First-principles data

| compound | space group | case | theory | effective mass of electrons [m_e] |
|---|---|---|---|---|
| In3GaSc2N6 | Cm, #8 | - | DFT (PBEsol) | 0.18 |
| ZnCdS2 | P63mc, #186 | (10-10) plane strained biaxially by +2% | DFT-LDA | 0.14 |